Simulation summary

1. Sr2RuPt3Ge4 (P-4m2), Ag substituting for Pt (4-fold site), 1 in 9: HSE substitution energy 2.2 eV
2. Pd₉Zr₂Ge (P4/mmm, #123), Nb-on-Zr substitution, 1 of 4 replaced: TM (remark: doubtful: it includes the strain energy of another functional's geometry) substitution energy 1.8 eV